Calculated properties

crystal	system	theory	remark	result
α-cristobalite SiO₂(101) at a hydroxyl coverage of 4.9 nm⁻² (one OH per silanol Si)	reaction O-As(NMe2)2* + H2O → O-As(NMe2)(OH)* + HNMe2 (co-reactant's ligand exchange; following O-H* + As(NMe2)3 → O-As(NMe2)2* + HNMe2; the grafted As is bonded to one O of the surface), cell area 1.63 nm²	transition-state theory on HSE06-D3(BJ)//r2SCAN+rVV10 with a CCSD(T) cluster correction	r2SCAN+rVV10 missed its lab check on barriers	common logarithm of the rate coefficient in s⁻¹ for reaction from the adsorbed state at T = 300 °C 1.0; common logarithm of the rate coefficient in s⁻¹ for reaction from the adsorbed state at T = 400 °C 2.7
Ge(100) (2×1) surface with two H per dimer, one on each dimer atom	reaction Ge-H* + SiH3(NiPr2) → Ge-NiPr2* + SiH4 (ligand's swap with surface hydrogen), 1.28 nm² supercell	transition-state theory on ωB97M-V//r2SCAN+rVV10	not checked against measurements	log10 of the rate coefficient in s⁻¹ for crossing the barrier out of the adsorbed state at 100 °C -12.2; log10 of the rate coefficient in s⁻¹ for crossing the barrier out of the adsorbed state at 200 °C -7.1; log10 of the rate coefficient in s⁻¹ for crossing the barrier out of the adsorbed state at 300 °C -3.7; log10 of the rate coefficient in s⁻¹ for crossing the barrier out of the adsorbed state at 400 °C -1.4
β-Si₃N₄(0001) with NH₂ at 6.0 × 10¹⁴ cm⁻² and NH at 6.0 × 10¹⁴ cm⁻²	reaction N-H* + [Cu(iPr-amd)]2 → N-Cu2(iPr-amd)* + HiPr-amd (first ligand exchange; iPr-amd = N,N'-diisopropylacetamidinato), cell area 1.50 nm²	transition-state theory on HSE06-D3(BJ)//r2SCAN+rVV10	r2SCAN+rVV10 missed its lab check on barriers; crowded by its periodic images; the products lie above the transition state	common logarithm of the rate coefficient in s⁻¹ for reaction from the adsorbed state at T = 100 °C 2.6; common logarithm of the rate coefficient in s⁻¹ for reaction from the adsorbed state at T = 200 °C 4.8; common logarithm of the rate coefficient in s⁻¹ for reaction from the adsorbed state at T = 300 °C 6.2; common logarithm of the rate coefficient in s⁻¹ for reaction from the adsorbed state at T = 400 °C 7.1
otherwise H-terminated Si(110)	reaction GeCl3* + H* → GeCl2* + HCl(g) (elimination from an adsorbed fragment; the group's Cl leaves with the other site's H) at two bonded surface atoms (Si-GeCl3 and Si-H), cell area 1.25 nm²	transition-state theory on HSE06-D3(BJ)//r2SCAN+rVV10	not checked against measurements; the saddle may be that of another motion	decimal log of the per-second rate constant for surmounting the reaction barrier at 400 °C -3.2; decimal log of the per-second rate constant for surmounting the reaction barrier at 600 °C 0.9; decimal log of the per-second rate constant for surmounting the reaction barrier at 800 °C 3.4; decimal log of the per-second rate constant for surmounting the reaction barrier at 1000 °C 5.1
Si₀.₅Ge₀.₅(100) with Si–Ge heterodimers capped by OH at Si and H at Ge, on alternate sides of the row	etch step (*Ge)(*GeH)(*Si)Si(OH) + HF(g) + HF(g) → (*Ge)(*GeH)(*Si)SiF + HF(g) + H2O(g) (HF replacing OH, with a second HF as the proton's relay), bonded neighbors of one Si in the initial state: O (1.66 Å), Si (2.37 Å), Ge (2.39 Å), Ge (2.46 Å), lateral cell area 1.22 nm²	transition-state theory on ωB97M-V//r2SCAN+rVV10 with a CCSD(T) cluster correction	r2SCAN+rVV10 missed its lab check on barriers; one random arrangement of the alloy	log10 of the unimolecular rate constant in s⁻¹ at 25 °C, adsorbed state to transition state -2.6; log10 of the unimolecular rate constant in s⁻¹ at 250 °C, adsorbed state to transition state 3.4; log10 of the unimolecular rate constant in s⁻¹ at 600 °C, adsorbed state to transition state 6.6